Computed values

single Ir adatom at a B-type step on Ir(111) with 50% Si in the edge row, at every other site by DFT-PBEsol (remark: the same calculation in r2SCAN+rVV10 missed its lab check on barriers; the adatom is metastable, as it's lower once it enters or rearranges the surface; the added element's arrangement is assumed) → energy barrier for adatom hops across the upper terrace 0.420 eV, E_a for hopping along the step foot 1.354 eV, step-descent barrier by hopping, from the upper step edge 0.654 eV, step-edge (Ehrlich–Schwoebel) barrier for interlayer hopping, descent saddle minus terrace saddle -0.618 eV, descent saddle-point energy for the exchange mechanism, relative to the upper-edge adsorption site 0.302 eV, excess energy of the exchange-descent transition state over the terrace-diffusion transition state -0.970 eV
single titanium adatom at an A-type step, with its square microfacet, on Ru(0001) by r2SCAN+rVV10 (remark: this method missed its lab check on barriers; the slab's magnetism may be an artefact) → energy barrier for adatom hops across the upper terrace 0.348 eV, E_a for hopping along the step foot 0.647 eV, step-descent barrier by hopping, from the upper step edge 0.633 eV, step-edge (Ehrlich–Schwoebel) barrier for interlayer hopping, descent saddle minus terrace saddle 0.728 eV, descent saddle-point energy for the exchange mechanism, relative to the upper-edge adsorption site 0.333 eV, excess energy of the exchange-descent transition state over the terrace-diffusion transition state 0.428 eV
Cu adatom at a close-packed step on Cu(100) with W at alternate step-edge sites by RPBE (remark: the same calculation in r2SCAN+rVV10 missed its lab check on barriers; the added element's arrangement is assumed) → energy barrier for adatom hops across the upper terrace 0.540 eV, E_a for hopping along the step foot 0.235 eV, step-descent barrier by hopping, from the upper step edge 0.471 eV, step-edge (Ehrlich–Schwoebel) barrier for interlayer hopping, descent saddle minus terrace saddle -0.406 eV, descent saddle-point energy for the exchange mechanism, relative to the upper-edge adsorption site 0.209 eV, excess energy of the exchange-descent transition state over the terrace-diffusion transition state -0.667 eV
adsorbed Co monomer at a type-B step (triangular microfacet) on Rh(111) by r2SCAN+rVV10 (remark: this method missed its lab check on barriers; the slab's magnetism may be an artefact) → energy barrier for adatom hops across the upper terrace 0.172 eV, E_a for hopping along the step foot 0.429 eV, step-descent barrier by hopping, from the upper step edge 0.601 eV, step-edge (Ehrlich–Schwoebel) barrier for interlayer hopping, descent saddle minus terrace saddle 0.498 eV, descent saddle-point energy for the exchange mechanism, relative to the upper-edge adsorption site 0.362 eV, excess energy of the exchange-descent transition state over the terrace-diffusion transition state 0.259 eV
a single Mo adatom at a close-packed step, with Cu in every second site of its edge, of Mo(110) by DFT-PBEsol (remark: the same calculation in r2SCAN+rVV10 missed its lab check on barriers; the adatom is metastable, as it's lower once it enters or rearranges the surface; the added element's arrangement is assumed) → energy barrier for adatom hops across the upper terrace 0.677 eV, E_a for hopping along the step foot 0.710 eV, step-descent barrier by hopping, from the upper step edge 1.947 eV, step-edge (Ehrlich–Schwoebel) barrier for interlayer hopping, descent saddle minus terrace saddle 1.793 eV
adsorbed Cu monomer at a type-B step (triangular microfacet) on Al(111) by r2SCAN+rVV10 (remark: this method missed its lab check on barriers) → energy barrier for adatom hops across the upper terrace 0.041 eV, E_a for hopping along the step foot 0.489 eV, step-descent barrier by hopping, from the upper step edge 0.393 eV, step-edge (Ehrlich–Schwoebel) barrier for interlayer hopping, descent saddle minus terrace saddle 0.341 eV, descent saddle-point energy for the exchange mechanism, relative to the upper-edge adsorption site 0.014 eV, excess energy of the exchange-descent transition state over the terrace-diffusion transition state -0.037 eV